We ran optB88-vdW//rev-vdW-DF2 on MoH2Cp2* → MoH2(Cp)* + (Cp)* on Mo(110) precovered with 11.4 O per nm² (surface cell area 1.75 nm²) (remark: the same calculation in rev-vdW-DF2 missed its lab check on clean surfaces' barriers; the layer has a lower arrangement that the search missed; the barrier may be far too high, as the path may not begin at the reactant's lowest pose; the saddle has no imaginary mode on a rigid slab; the layer rearranges into a higher form than its reference, and a lower one may exist) and found that its energy of the transition state relative to the gas-phase reactant is -1.42 eV.
We ran RPBE//rev-vdW-DF2 on the dissociation of adsorbed Si(CH$_3$)$_3$(N(C(CH$_3$)(NCH$_3$))(CH$_3$)) into adsorbed Me-amd and adsorbed Si(CH$_3$)$_3$ on Ni(111) (Me-amd: N,N'-dimethylacetamidinate) and found that its energy of the transition state relative to the gas-phase reactant is 2.12 eV.